At the HISS level, a film, in (010) orientation, of Pt5In (slab thickness ca. 8 Å, Miller indices {110} in the underlying cubic lattice, Rh substitution at the outermost Pt positions) (remark: doubtful) shows an electron work function of 4.22 eV.